interstitial C near the a-Al2O3/a-InGaZn4O7 interface, 1.8 Å into the amorphous InGaZn4O7 from interface 1, bonded to 3 O at charge +4, bonded to 1 O + 2 Zn at charge 0, Fermi level at the VBM of amorphous InGaZn4O7, against graphite by DFT-r2SCAN (remark: one site in one model; not converged with the cell's size; its depth differs with its charge; not checked against measurements) -> defect formation energy E_f for q = +4 -3.00 eV, defect formation energy E_f for q = +3 -0.78 eV, defect formation energy E_f for q = +2 -0.12 eV
O-site N near the a-SiO2/a-InGaZnO4 interface, at a depth of 1.1 Å in amorphous InGaZnO4 from interface 2 by DFT-r2SCAN (remark: one site in one model; a metastable level in HSE06; the glass itself may hold the carrier; the same calculation in HSE06 missed its lab check) -> thermodynamic charge-state transition energy (0/-1) measured from the valence band top of amorphous InGaZnO4 0.49 eV
H3O⁺-assisted hydrolysis of Al(NH2)2(NH3)–NHAl(NH2)2(NH3) (a cluster mimicking AlN) at the Al–N bond in water, 3 additional explicit water molecules, 1 M etchant, hydrolysis by ωB97M-V/C-PCM//B3LYP-D4 (remark: this method missed its lab check; includes the metal's uptake of water; the metal may hold too few waters; forms with a further bridge, which can be much lower, were left out) -> free energy of the pre-reaction complex with respect to the isolated reactants at 25 °C -346.8 kJ/mol, ΔG‡ (Al–N cleavage, 25 °C, vs. separated reactants) -296.5 kJ/mol, Gibbs free energy of the product complex relative to the separated reactants at 25 °C -354.7 kJ/mol
gaseous In(OEt), name: ethoxoindium by binary-encounter-Bethe (BEB) theory on G0W0 levels//ωB97X-D3(BJ) (remark: not checked against measurements) -> σ_ion (total, electron impact, 10 eV) 0.272 Å², σ_ion (total, electron impact, 12 eV) 0.975 Å², σ_ion (total, electron impact, 15 eV) 2.28 Å², σ_ion (total, electron impact, 20 eV) 4.84 Å², σ_ion (total, electron impact, 30 eV) 8.47 Å², σ_ion (total, electron impact, 50 eV) 11.7 Å²
4H-silicon carbide, boron replacing silicon adjacent to fluorine replacing carbon, 4H polytype, charge +1, spin 1/2, on the hexagonal site of Si and the quasi-cubic site of C, about C1 symmetry, nucleus: Si with 1 F at 1.83 Å and 3 C at 1.83 to 1.85 Å, 3.47 Å from the atom with the most spin by DD-PBE0 on HSE06 geometries (remark: this charge is never the stable one; the isotropic part lacks core polarization) -> A_iso(²⁹Si) -7.86 MHz, A_dip(²⁹Si) (A∥ = A_iso + 2A_dip) -5.72 MHz
amorphous mixed oxide of indium, gallium and zinc in the atomic proportions 10:1:1, In atom (bonded to 6 O and 1 H; to 6 O without the defect; 1.92 Å from the defect) at interstitial H (charge -1; as H on metal; nearest metals Zn at 1.8 Å, In at 1.9 Å, In at 2.9 Å, In at 3.3 Å and In at 3.4 Å) by DFT-r2SCAN (remark: such values missed their lab check, which had only other elements; a learned potential made the glass; the structure isn't a minimum in HSE06; usually not the lowest form at this charge) -> nuclear quadrupole interaction constant C_Q(¹¹⁵In) 176 MHz, quadrupole asymmetry parameter η 0.83
clean Ge(001)-(2×1) apart from the reaction site, reaction SH* → S* + H* (decomposition of an adsorbed fragment; the group's H moves to a surface Ge atom that is bonded to its site, and its S atom bonds to a surface Ge atom that is two bonds from its site) at neighbouring atoms of two dimers in one row (Ge-SH and Ge-H), lateral cell area of 2.56 nm² by rev-vdW-DF2//r2SCAN+rVV10 (remark: not checked against measurements; a state with two lone dangling bonds may have a lower, spin-polarized form) -> energy change of the reaction 0.30 eV
ferroelectric orthorhombic hafnium oxide, scandium replacing hafnium, charge 0, spin 1/2, about C1 symmetry, nucleus: O with 3 Hf at 2.03 to 2.21 Å, 2.59 Å from the atom with the most spin by DFT-HSE06 (remark: a lower, rearranged state exists; the electron may be partly the host's own) -> isotropic part of the ¹⁷O hyperfine tensor -13.0 MHz, ¹⁷O anisotropic HFCC A_aniso (A∥ = A_iso + 2A_aniso) -13.5 MHz, ¹⁷O quadrupole coupling constant 2.10 MHz, η 0.64, net spin within the atom's Voronoi cell 0.077 electrons, atomic s spin population ρs (PAW sphere) 0.002 electrons
amorphous gallium zinc oxide with an atomic Ga:Zn ratio of 1:5, O atom (bonded to 1 Ga and 3 Zn; 3.14 Å from the defect) at an O vacancy holding one H (charge -1; as H on metal; the missing O was bonded to 4 Zn; nearest metals Zn at 1.9 Å, Zn at 2.0 Å, Zn at 2.1 Å, Zn at 2.2 Å and Zn at 3.4 Å) by LAK on r2SCAN geometries (remark: such values missed their lab check; a learned potential made the glass; it may ionize in a larger cell; metals trap two of the electrons, and in HSE06 such forms are almost never as stable as charge +1) -> ¹⁷O NMR quadrupolar coupling parameter C_Q 2.14 MHz
the aqueous equilibrium [B(C2H3O2)(OH)2] + H2O ⇌ [B(C2H3O2)(OH)3]⁻ + H⁺, ligand, in any protonation state: acetate by PBE0-D3(BJ)/SMD//B3LYP-D4 with 12 explicit outer waters (remark: the same calculation in ωB97M-V/SMD missed its lab check; the method's mean absolute error on like measurements is 2.2 log units) -> pKa value at 25 °C 0.4
zirconium disilicide (ZrSi2) in Cmcm, orthorhombic, Cl trapped at a vacancy of Si, energetically most favorable Si site, Cl adjacent to 10 Si and 4 Zr, including the cost of creating the vacancy, relative to gas-phase Cl2 and elemental Si by PBEsol on rescaled r2SCAN geometries (remark: not checked against measurements) -> E_sol (no ZPE) 1.34 eV, dissolution energy with r2SCAN zero-point correction 1.35 eV
amorphous In-Ga-Zn oxide (In:Ga:Zn = 1:4:1), Zn atom (bonded to 5 O; 3.14 Å from the defect) at an O vacancy (charge 0; the missing O was bonded to 1 In, 2 Ga and 1 Zn; nearest metals Ga at 1.5 Å, Zn at 1.8 Å, In at 2.3 Å, Ga at 2.8 Å and Zn at 3.1 Å) by HSE06 on r2SCAN geometries (remark: such values missed their lab check; a learned potential made the glass) -> nuclear quadrupole coupling constant C_Q of ⁶⁷Zn -20.0 MHz
clean Mo(211), recoil ejection of Mo from the surface, θ = 0° kick along the outward normal to Mo, anchored by 12 Mo-Mo bonds, 1.05 Å below the highest atom, 0.97 nm² cell, 0 K by PBEsol on r2SCAN geometries (remark: the same calculation in r2SCAN missed its lab check on differences between elements' cohesive energies) -> energy required to fully detach neutral Mo without re-optimisation of any atomic positions 9.97 eV
amorphous indium zinc oxide with an atomic In:Zn ratio of 1:1, In atom (bonded to 5 O and 1 H; to 6 O without the defect; 2.44 Å from the defect) at an O vacancy with one H 4.2 Å away (charge +1; as H on metal; the missing O was bonded to 3 In and 1 Zn; the metals nearest to the vacant site are In at 2.0 Å, In at 2.3 Å, In at 2.5 Å, Zn at 2.6 Å and Zn at 2.6 Å) by HSE06 on r2SCAN geometries (remark: such values missed their lab check, which had only other elements; a learned potential made the glass) -> nuclear quadrupole interaction constant C_Q(¹¹⁵In) -376 MHz
tantalum nitride (TaN) in P-6m2, hexagonal, vacancy-mediated migration of iron, on the Ta sublattice, in a pair with one Ta vacancy by optB86b-vdW on r2SCAN geometries (remark: not checked against measurements; activation energies built on it missed their lab check) -> activation energy for migration within the (001) plane 3.08 eV, upper bound on the 3D migration barrier 4.21 eV, highest saddle-point energy for solute jumps, relative to the most stable solute–vacancy pair 1.86 eV
Al(CH2CHCH2)(CH3)* dissociation to Al(CH3)* + CH2CHCH2* on NiAl(100)-Al by r2SCAN+rVV10//rev-vdW-DF2 (remark: this method puts whole depositions too far uphill) -> ΔrE for separately adsorbed species -1.19 eV
ZrN in Fm-3m, He trapped at a vacancy of Zr by r2SCAN+rVV10 on rescaled r2SCAN geometries (remark: not checked against measurements) -> base-10 logarithm of the number of vacancies per host atom needed to bind half of the helium atoms at 100 °C -46.5, base-10 logarithm of the number of vacancies per host atom needed to bind half of the helium atoms at 400 °C -26.0, base-10 logarithm of the number of vacancies per host atom needed to bind half of the helium atoms at 800 °C -16.5
zinc-blende gallium phosphide in F-43m, cubic, vacancy on the phosphorus sublattice, overall spin moment 0 μB when the defect charge is +1, 1 μB when it is 0 by DFT-HSE06 (remark: one charge is never the lowest (negative U)) -> mass-weighted displacement ΔQ between charge states +1 and 0 5.13 amu^½ Å, largest atomic displacement between the +1 and 0 charge states 0.36 angstrom
Ru(hfac)2(CO)2 adsorbed on Ru(0001) precovered with 13.2 Al per nm², 1.59 nm² cell, hfac: hexafluoroacetylacetonate by RPBE//rev-vdW-DF2 (remark: the same calculation in rev-vdW-DF2 missed its lab check on clean surfaces; the surface itself rearranges; an adsorbed state may be short-lived; the search may have missed a lower arrangement of the layer; the clean surface was searched harder than the layer) -> adsorption energy penalty vs. the clean surface (positive = weaker binding) -0.94 eV
amorphous In-Ga oxide (In:Ga = 1:1), Ga atom (neighbours O at 1.84, 1.85 and 1.87 Å; H at 1.65 Å; nearest metal Ga at 2.98 Å; 1.65 Å from the defect) at an O vacancy holding two H (charge 0; as two H on metals; the missing O was bonded to 3 Ga; nearest metals Ga at 1.6 Å, Ga at 2.1 Å, Ga at 2.4 Å, In at 3.3 Å and Ga at 3.4 Å) by DFT-r2SCAN (remark: such values missed their lab check; a learned potential made the glass; includes a lasting rearrangement of the glass) -> ⁷¹Ga quadrupolar coupling constant C_Q -15.1 MHz, quadrupole asymmetry parameter η 0.38
non-crystalline Ta2O5 with 4.7 surface OH per nm², reaction O-H* + O-Ta(NtBu)(NEt2)2* → (O)2Ta(NtBu)(NEt2)* + HNEt2 (later ligand exchange; following O-H* + Ta(NtBu)(NEt2)3 → O-Ta(NtBu)(NEt2)2* + HNEt2; the grafted Ta is bonded to one O of the surface), lateral cell area of 1.27 nm² by ωB97M-V//r2SCAN+rVV10 (remark: r2SCAN+rVV10 missed its lab check on barriers; may be largely strain; one patch of a glass that a learned potential made; other bonds change too; the starting surface has a lower form) -> energy barrier 0.68 eV, reverse barrier from the adsorbed products 1.03 eV, max(Ej − Ei) over all states i and later states j of the reaction path, including the desorbed state 0.73 eV
amorphous Ga-Zn oxide (Ga:Zn = 2:1), O atom (bonded to 2 Ga and 1 Zn; 3.94 Å from the defect) at an O vacancy (charge +2; the missing O was bonded to 2 Ga and 1 Zn; nearest metals Zn at 1.8 Å, Ga at 2.1 Å, Ga at 2.6 Å, Zn at 3.0 Å and Ga at 3.3 Å) by DFT-r2SCAN (remark: not checked against measurements; a learned potential made the glass; without the cell's charged background, about 0.2 eV higher per unit of positive charge; with the core hole its sign may differ) -> O 1s XPS binding energy shift (initial-state approximation) referenced to the mean of all O sites in the defect-free film 0.21 eV, initial-state O 1s core-level binding energy shift relative to the same atom in the defect-free structure -0.01 eV
wurtzite AlN in P63mc, Zn on Al's site next to a vacancy of Al, net spin 2 μB at charge -2 and 1 μB at charge -3, in a metastable form at charge -3 by DFT-HSE06 (remark: the pair isn't bound at some charges; such barriers missed their lab check, and real ones can be far lower) -> Eb (Marcus), electron capture, q = -2 1.23 eV, Marcus activation energy for hole capture by the defect in charge state -3 1.66 eV
gas-phase abstraction Ni(EtCp)2 + OH → Ni(cyclo[C(CH2CH2)CHCHCHCH])(EtCp) + H2O by r2SCAN-D4//ωB97X-D3(BJ) (remark: the same calculation in ωB97M-V missed its lab check on transition metals' reaction enthalpies) -> reaction enthalpy ΔHr (298 K) -109.1 kJ/mol